Computed values

Li4RhAu6Ge6 (Im-3m) | r2SCAN meta-GGA | net magnetic moment μ: 0.00 μB/atom